## Ba2Pt3RuO12 (#166)
r²SCAN results
average ruthenium spin moment with its induced spin polarisation included: 1.73 μ_B

## VF4 (Cmmm)
r2SCAN+U+rVV10 results
average vanadium spin moment with its induced spin polarisation included: 1 μ_B

## perovskite-type YRh3B (#221)
r²SCAN results
average rhodium spin moment with its induced spin polarisation included: 0.18 μ_B

## Ba2LaFeO6 (#225)
r2SCAN+U results
average iron spin moment with its induced spin polarisation included: 3 μ_B

## CaAg2GaF8 (#10)
r²SCAN results
average silver spin moment with its induced spin polarisation included: 0.50 μ_B

## NaAg2TeCl8 (#10)
r²SCAN results
average silver spin moment with its induced spin polarisation included: 0.33 μ_B

## Tl3Mn2Cl7 (#139)
r2SCAN+U+rVV10 results
average manganese spin moment with its induced spin polarisation included: 5 μ_B

## Ca2MnN3 (#64)
r²SCAN results
average manganese spin moment with its induced spin polarisation included: 1.72 μ_B

## NbV2Pt (#131)
r²SCAN results
remark: With all its spins parallel, the crystal lies 61 meV per spin above this order in r2SCAN, which is far less than in the model. So its spins don't follow the model, and none of these values can be relied on
average vanadium spin moment with its induced spin polarisation included: 1.29 μ_B

## SrLa2Mn2O7 (#139)
r²SCAN results
average manganese spin moment with its induced spin polarisation included: 3.99 μ_B

## MgMn2Br6 (#12)
r2SCAN+U+rVV10 results
average manganese spin moment with its induced spin polarisation included: 5 μ_B

## Rb2AgBrCl3 (Amm2)
r2SCAN+rVV10 results
average silver spin moment with its induced spin polarisation included: 1 μ_B

## Ba2GaIrO6 (#225)
r²SCAN results
average iridium spin moment with its induced spin polarisation included: 1.99 μ_B

## Sr3FeSn2O9 (#164)
r²SCAN results
average iron spin moment with its induced spin polarisation included: 3.98 μ_B

## BaNdCo2O5 (#123)
r²SCAN results
average cobalt spin moment with its induced spin polarisation included: 2.63 μ_B

## CoNi4Al5 (#123)
r²SCAN results
average cobalt spin moment with its induced spin polarisation included: 0.64 μ_B